crystal & space group & method & incompressibility [GPa] \\
\hline
ZrSi2 & P42/nmc & r²SCAN & 131 \\
2H-CuScO2 & P63/mmc, #194 & r2SCAN+rVV10 & 153 \\
MnHg2In4Sn2 & C2/m, #12 & r²SCAN & 39 \\
PmAl2Ge2 & P-3m1, #164 & GGA-PBEsol & 77 \\
Mg5SiSb2 & R-3m, #166 & r2SCAN+rVV10 & 51 \\
CuMgS2 & R3m, #160 & r²SCAN & 69 \\
Cu2ZnGeTe3S & Cm & r2SCAN+rVV10 & 63 \\
CoSe & F-43m, #216 & r²SCAN & 61 \\
Hf2Zr2AsN4Br2 & R-3m, #166 & r2SCAN+D4 & 69 \\
KOCN & R3m, #160 & r²SCAN & 19 \\
BaNiO2 & Cmcm & r2SCAN+U+rVV10 & 90 \\
MnCo3 & Cmmm & r²SCAN & 181 \\